Computed values

## rhombohedral Sb2Te3 (#166), point defect Ni_i
DD-RSH-CAM results
remark: this charge state isn't settled
Ni–Te nearest-neighbour bond length for charge +2: 2.85 Å